According to LDA (VWN), ZrNiP (P6<sub>3</sub>/mmc, No. 194) has a near-Fermi-level density of states (DOS, window half-width ≈ 0.2 eV) of 0.581 states/eV per atom.

According to hybrid DFT (HSE06), rutile GeO<sub>2</sub> (uniaxially strained by +1.6% along [001]) has a computed smallest direct gap of 3.506 eV. In the lab, unstrained GeO2 (rutile, P42/mnm) shows an optical gap of 5.35 eV (direct-allowed transition).

At the EAM (force field) level, NiAg<sub>4</sub>Cu<sub>2</sub> (I4/mmm, No. 139) shows a modulus of rigidity (Hill average) of 26.23 GPa, a Hill-averaged Young's modulus of 72.88 GPa, a C<sub>11</sub> of 143.9 GPa, a C<sub>12</sub> of 87.97 GPa, a C<sub>13</sub> of 105.3 GPa and a C<sub>33</sub> of 110.3 GPa.

According to DFT (r2SCAN), KRb3SeSO6 (P3m1) has a mass per unit volume of 3.458 g/cm3, a mean nearest-neighbour (NN) spacing of 2.056 Å, a cell length a of 6.161 Å, a c-axis length of 7.342 Å, an average distance between K and its 6 nearest neighbours of 2.650 Å and an average distance between Rb and its 6 nearest neighbours of 3.060 Å.

According to optB88-vdW, BiSbIn<sub>2</sub>O<sub>6</sub> (Pmn2<sub>1</sub>, No. 31) (uniaxial ε_[001] = +2%, ε<sub>⊥</sub> = 0) has a computed smallest direct gap of 1.860 eV.

At the PET-MAD-S 1.6 (machine-learned potential) level, ordered ZnS<sub>0.5</sub>Se<sub>0.25</sub>Te<sub>0.25</sub> (R3m, No. 160) shows a formation energy of -0.83 eV atom⁻¹.

At the PBE0 level, CdZn<sub>2</sub>S<sub>3</sub> (I-4m2, No. 119) shows a computed E<sub>gap</sub> of 3.44 eV.

According to hybrid DFT (HSE06), Cs<sub>2</sub>CaI<sub>2</sub>Cl<sub>2</sub> (I4/mmm, No. 139) has a hole conductivity effective mass (directional harmonic mean) of 1.198 mₑ.